First-principles data

formula  symmetry  system  functional  remark  volume [A^3/atom]
Mg4PdZn  C2/m  -1% uniaxial strain along [010]  SevenNet-l3i5 (machine-learned potential)  doubtful: it relaxed to a cell whose proportions differ from the given one's by over 8%  18.9
KLaTi2O6  I-42m  -  PET-OMat-S (machine-learned potential)  -  12.2